First-principles data

According to r2SCAN+rVV10, CeKTe2 [R-3m] has a mean electron effective mass of 17.00 electron masses.
At the r2SCAN+rVV10 level, C9H14O6 [P21] shows a mean electron effective mass of 33.00 electron masses.
According to r²SCAN, alpha-Na2S2 [P-62m] has a mean electron effective mass of 0.41 electron masses.
According to r²SCAN, Li2AgNp3S8 [R3m] has a mean electron effective mass of 2.60 electron masses.